Computed values

Crystal & Symmetry & Method & Remark & Result \\
\hline
orthorhombic Fe2SiSe & Cmcm & SevenNet-l3i5 (machine-learned potential) & doubtful: it relaxed to a cell whose proportions differ from the given one's by over 8% & mean atomic volume 14.7 Å^3/atom \\
tetragonal Pt2AuZn & P4/mmm & PET-MAD-S 1.6 (machine-learned potential) & - & formation enthalpy -0.31 eV per atom \\